First-principles data

Hg4SiGe3Te4 [#156], -2.25% biaxial strain parallel to (0001), zero out-of-plane strain by DFT-PBEsol (remark: doubtful) => total energy per atom referenced to zero strain 8.041 meV per atom
H3SBr [#160], -3% strain applied along the [1-100] axis by BEEF-vdW (remark: doubtful: it relaxed to a cell whose proportions differ from the given one's by over 8%) => total energy per atom referenced to zero strain 0.424 meV per atom, uniaxial stress (tension positive) -0.289 GPa
Ba2HfS4 [#139], -0.75% biaxial strain parallel to (001) by DFT-PBEsol => total energy per atom referenced to zero strain 1.377 meV per atom, average in-plane stress (tensile positive) -1.125 GPa
dhcp Pd [#194], -1.6% strain applied along the [11-20] axis by GFN1-xTB (tight binding) => total energy per atom referenced to zero strain -0.793 meV per atom, uniaxial stress (tension positive) -0.426 GPa
Ge7Si [#8], strained +4.5% in shear between [100] and [010] by MACE-MPA-0 (machine-learned potential) => total energy per atom referenced to zero strain 5.009 meV per atom, shear stress 1.538 GPa
HgMgSe2 [#26], +3.6% biaxial strain parallel to (001) by MS2 => total energy per atom referenced to zero strain 17.32 meV per atom, average in-plane stress (tensile positive) 2.738 GPa
Pt2Cu5Ni [#139], -1% biaxial strain parallel to (100) by DFT-PBEsol => total energy per atom referenced to zero strain 2.455 meV per atom, average in-plane stress (tensile positive) -3.247 GPa
YInO3 [Pnma], +3% biaxial strain in the (001) plane, other dimensions held by DFT (r2SCAN) => total energy per atom referenced to zero strain 26.17 meV per atom, average in-plane stress (tensile positive) 10.05 GPa
GaAlN2 [#129], strained +3% in shear between [110] and [001] by DFT-PBEsol => total energy per atom referenced to zero strain 6.283 meV per atom, shear stress 7.572 GPa
BeZnO2 [#122], +0.5% biaxial strain parallel to (100) by DFT (r2SCAN) => total energy per atom referenced to zero strain 0.293 meV per atom, average in-plane stress (tensile positive) 1.179 GPa
SrCu2O2 [#141], +1.6% strain applied along the [110] axis by CHGNet 0.3.0 (machine-learned potential) => total energy per atom referenced to zero strain 0.581 meV per atom, uniaxial stress (tension positive) 0.805 GPa
HfMoSi2C4 [#156], +2% biaxial strain parallel to (0001), zero out-of-plane strain by DFT (r2SCAN) => total energy per atom referenced to zero strain 13.90 meV per atom, average in-plane stress (tensile positive) 8.594 GPa
h-BN [#194], +1.2% biaxial strain parallel to (0001) by r2SCAN+rVV10 => total energy per atom referenced to zero strain 8.419 meV per atom, average in-plane stress (tensile positive) 12.88 GPa
Bi2O2Se [#139], +1.5% biaxial strain parallel to (110) by DFT-PBEsol => total energy per atom referenced to zero strain 3.867 meV per atom, average in-plane stress (tensile positive) 2.395 GPa
HfZrO4 [#115], strained +4.5% in shear between [001] and [110] by vdW-DF-cx => total energy per atom referenced to zero strain 2.522 meV per atom, shear stress 1.660 GPa
MgCd2O3 [#164], +1.5% biaxial strain parallel to (0001) by DFT (r2SCAN) => total energy per atom referenced to zero strain 3.921 meV per atom, average in-plane stress (tensile positive) 3.656 GPa
Zr3GeO8 [#121], -2% biaxial strain parallel to (110) by PET-MAD-S 1.6 (machine-learned potential) => total energy per atom referenced to zero strain 10.50 meV per atom, average in-plane stress (tensile positive) -7.993 GPa
InAl3Sb4 [#156], +3% biaxial strain parallel to (11-20), zero out-of-plane strain by r2SCAN+D3(BJ) => total energy per atom referenced to zero strain 21.24 meV per atom, average in-plane stress (tensile positive) 3.498 GPa
InGaN2 [#122], +1% biaxial strain parallel to (001) by DFT-PBEsol => total energy per atom referenced to zero strain 1.444 meV per atom, average in-plane stress (tensile positive) 1.763 GPa
Ga5Al2As4Sb3 [#160], -0.5% biaxial strain parallel to (10-10) by DFT-PBEsol => total energy per atom referenced to zero strain 0.422 meV per atom, average in-plane stress (tensile positive) -0.577 GPa
HfZr2TiO8 [#111], -0.5% biaxial strain parallel to (100) by PET-OMat-S (machine-learned potential) => total energy per atom referenced to zero strain 0.672 meV per atom, average in-plane stress (tensile positive) -1.988 GPa
stannite-type Cu2ZnSnSe4, +2% biaxial strain parallel to (110), zero out-of-plane strain by DFT (r2SCAN) => total energy per atom referenced to zero strain 8.291 meV per atom, average in-plane stress (tensile positive) 2.743 GPa
ScInAl2N4 [#115], +2.4% biaxial strain parallel to (100) by rSCAN => total energy per atom referenced to zero strain 15.47 meV per atom, average in-plane stress (tensile positive) 8.250 GPa
Na2CdSnS4 [I-4], +3.38% shear strain between [110] and [001] by OFR2 (remark: doubtful: the cell may not be fully relaxed) => total energy per atom referenced to zero strain 1.428 meV per atom
W5Mo4 [I4/mmm], -2% biaxial strain in the (100) plane by EAM (force field) => total energy per atom referenced to zero strain 21.47 meV per atom, average in-plane stress (tensile positive) -10.87 GPa
CdI2-type SiS2 [P-3m1], -1% uniaxial strain along [11-20] by r2SCAN+D3(BJ) => total energy per atom referenced to zero strain 1.206 meV per atom, uniaxial stress (tension positive) -2.158 GPa
Hg3Zn5S5Se3 [#156], +2.4% biaxial strain parallel to (0001), zero out-of-plane strain by r2SCAN+rVV10 => total energy per atom referenced to zero strain 11.11 meV per atom, average in-plane stress (tensile positive) 3.112 GPa
CsK4H5 [#12], -1.5% biaxial strain parallel to (001), zero out-of-plane strain by DFT (LDA) => total energy per atom referenced to zero strain 1.250 meV per atom, average in-plane stress (tensile positive) -0.638 GPa
YWN3 [Pm], -1.2% biaxial strain in the (001) plane by PET-OMat-S (machine-learned potential) => total energy per atom referenced to zero strain 3.123 meV per atom, average in-plane stress (tensile positive) -2.677 GPa
TiNbGaAl [Pmmm], -1% biaxial strain in the (100) plane by PET-OMat-S (machine-learned potential) => total energy per atom referenced to zero strain 1.462 meV per atom, average in-plane stress (tensile positive) -1.475 GPa
CdZn3Se3Te [#8], +3% strain applied along the [001] axis by MACE-MPA-0 (machine-learned potential) => total energy per atom referenced to zero strain 3.755 meV per atom, uniaxial stress (tension positive) 1.529 GPa
ScAlO3 [P21/m], -1.5% biaxial strain in the (100) plane by MACE-MPA-0 (machine-learned potential) => total energy per atom referenced to zero strain 4.223 meV per atom, average in-plane stress (tensile positive) -3.726 GPa